With r2SCAN, we obtain for an In atom (bonded to 5 O; 3.67 Å from the defect) at an O vacancy (charge +2; the missing O was bonded to 1 In, 1 Ga and 1 Zn; nearest metals Ga at 2.3 Å, In at 2.5 Å, Zn at 2.7 Å, Ga at 2.7 Å and Ga at 3.2 Å) in non-crystalline InGaZnO4 (remark: not checked against measurements; a learned potential made the glass; without the cell's charged background, about 0.2 eV higher per unit of positive charge; with the core hole its sign may differ) an initial-state In 1s core-level binding energy shift relative to the In average in the defect-free film of 0.43 eV and a ΔEB(In 1s, initial state) with respect to the same site in the defect-free cell of 0.32 eV.

With rev-vdW-DF2, we obtain for NH3/Mo(110) with 1.7 preadsorbed C6H5C2H5 per nm² (1.75 nm² cell, PhEt: ethylbenzene) (remark: this method missed its lab check on clean surfaces; the search may have missed a lower arrangement of the layer) an adsorption energy E_ads (negative = bound) of -0.84 eV.

With r²SCAN-D4//ωB97X-D3(BJ), we obtain for the gas-phase ion-pair formation e⁻ + AlH(OEt) → Al(OEt)⁺ + H⁻ + e⁻ (remark: not checked against measurements) a thermochemical threshold at 0 K of 9.38 eV.

Calculations on Si on Al's site next to Si on Al's site in wurtzite AlN in P63mc (in its lowest form at each charge) with HSE06 (remark: not checked against measurements) yield a relaxation volume of the defect with charge 0 of 0.7 Å3, a dE_f/dε for biaxial strain in the (001) plane, tension positive, q = 0 of 40 meV/%, a strain derivative of the defect formation energy for uniaxial stress along [100] (tensile strain positive), charge state 0, minimum over defect orientations of -10 meV/% and a highest slope of formation energy vs. tensile strain among defect orientations, uniaxial stress along [100], charge 0 of 63 meV/%.

Calculations on an In atom (bonded to 5 O and 1 H; to 6 O without the defect; 2.17 Å from the defect) at an O vacancy holding two H (charge 0; as two H on metals; the missing O was bonded to 2 In and 2 Zn; nearest metals Zn at 1.9 Å, In at 2.1 Å, In at 2.2 Å, Zn at 3.0 Å and Zn at 3.3 Å) in amorphous indium-zinc oxide (1:2 In:Zn) with r2SCAN (remark: such values missed their lab check, which had only other elements; a learned potential made the glass) yield a C_Q(¹¹⁵In) of 119 MHz and a quadrupole asymmetry parameter η of 0.15.

With HSE06-D3(BJ)//r²SCAN+rVV10, we obtain for an inhibitor layer of pinacolborane (bound by HBpin + H* → BC6H12O2* + H2) on amorphous Si3N4 with 4.3 NH2 and 4.3 NH per nm² (1.16 nm² cell) (remark: r2SCAN+rVV10 missed its lab check on layers' densities and losses; one patch of a glass that a learned potential made; the slab has a lower form) a maximum coverage before sites run out or added molecules gain over 0.5 eV less than the first of 1.7 molecules per nm².

With DD-RSH-CAM, we obtain for Hf on Zr's site in ZrO2 in Pca21 a lowest stable defect charge state of 0.00 e.

With LAK ΔSCF on r²SCAN geometries, we obtain for the metal atom (of those within 4 Å) whose 1s level changes most at an O vacancy (charge +2) in amorphous In-Ga-Zn oxide (In:Ga:Zn = 2:1:2) (remark: not checked against measurements; a learned potential made the glass; without the cell's charged background, about 0.2 eV higher per unit of positive charge; some sites include a lasting rearrangement of the glass) a Zn 2p BE shift vs. the defect-free film's Zn mean (lowest of 5 Zn sites) of -1.02 eV and a ΔBE(Zn 2p) relative to the Zn mean in the defect-free film (max of 5 Zn sites) of 0.50 eV.

Calculations on the reaction Ru(cymene)(chd) → Ru(cymene)* + chd (Ru(cymene)(chd) = (1,3-cyclohexadiene)(p-cymene)ruthenium) on OH-terminated amorphous Al2O3 (7.2 OH nm⁻²) (A = 1.11 nm² per cell) with ωB97M-V//r²SCAN+rVV10 (remark: not checked against measurements; one patch of a glass that a learned potential made; the adsorbed product is no minimum; the slab has a lower form) yield an E(adsorbed products) − E(separated reactants) of 1.44 eV.

Calculations on Ru thermal ALD on the Ru(0001) surface with Ru(acac)3 as the precursor and HCOOH as the co-reactant (doses: 10 Pa for 2 s then 100 Pa for 10 s, with 5 s purges, acac: acetylacetonate) with a mean-field microkinetic model on rev-vdW-DF2 (worse than guessing on published processes) (remark: this model missed its lab check; the model has no sink for the precursor's carbon, so any that stays limits growth; self-limited growth, with solid C favoured) yield a net Ru loading per cycle at T = 300 °C of 0.42 atoms/nm².

With r²SCAN on r²SCAN+rVV10 geometries, we obtain for polar orthorhombic Pca2₁ HfO2 with Y on an Hf site paired with a vacant O site at the 180° domain wall on (010) (with the tetragonal pattern reversed and the polar layers in register, which is locally Pbca, charge +1, defect at (0, 0, 0) and (0.25, -0.25, 0.25) of the non-polar parent's cell, 3-fold O site, one defect per 53 Å² of wall, wall moving with oxygen staying in its cation tetrahedron) (remark: not checked against measurements) an intrinsic domain-wall motion barrier (no defect) for the same wall area of 2.063 eV.

Calculations on a surface Ru atom (bonded to 6 Al and 4 Ru, and to C of the adsorbate; 0.1 Å above the adsorbate-free surface's top heavy atom; one of 2 alike) beside intact adsorbed CoCp(CO)2 on bare RuAl(110) surface (surface concentration Γ = 1.00 nm⁻²) with RPBE ΔSCF on r²SCAN+rVV10 geometries (remark: its lab check passed, but had no case like this) yield an EB(Ru 3d5/2) − EB(substrate Ru 3d5/2) of 0.42 eV.

With r²SCAN+rVV10, we obtain for an inhibitor layer of phenol (bound by phenol + OH* → C6H5O* + H2O) on OH-terminated amorphous SiO2 (4.1 OH nm⁻²) (0.7 molecules per nm² in a 1.45 nm² surface cell) (remark: one patch of a glass that a learned potential made; the slab has a lower form; this layer may not form) a slab E_HOMO (vacuum level = 0) of -6.71 eV and a conduction band minimum of the slab relative to vacuum of -1.83 eV.

With r2SCAN, we obtain for an O atom (bonded to 1 In and 2 Ga; 2.94 Å from the defect) at an O vacancy holding two H (charge +2; as one H on metal and a hydroxyl; the missing O was bonded to 1 In and 2 Ga; nearest metals Ga at 1.8 Å, In at 2.1 Å, Ga at 2.2 Å, In at 3.3 Å and Ga at 3.6 Å) in amorphous indium-gallium oxide (1:2 In:Ga) (remark: not checked against measurements; a learned potential made the glass; the structure isn't a minimum in HSE06; without the cell's charged background, about 0.2 eV higher per unit of positive charge; with the core hole its sign may differ) an initial-state O 1s core-level binding energy shift relative to the O average in the defect-free film of 0.08 eV and a ΔEB(O 1s, initial state) with respect to the same site in the defect-free cell of -0.04 eV.

With PBEsol, we obtain for layered hexagonal (held flat) Al0.67Sc0.33N with La on 16.7% of the cation sites (stress-free, one quasi-random Al24Sc16La8N48 cell) (remark: not checked against measurements) an energy relative to the wurtzite-type (B4) structure of 115.0 meV per formula unit.

With r²SCAN+rVV10, we obtain for polar orthorhombic Hf0.5Zr0.5O2 with Ce substituting for 6.25% of the cations (biaxially strained (+3%) (111) film, single Hf15Zr15Ce2O64 SQS, coherent polarization reversal through the tetragonal structure) (remark: this method missed its lab check; the tetragonal structure is no minimum here, so the path may pass by others; real films switch at far lower fields) an Ec,int from the path's maximum slope, forward direction of 5.6 MV/cm and an intrinsic coercive field from max. dE/dP along the path, backward switching of 5.3 MV/cm.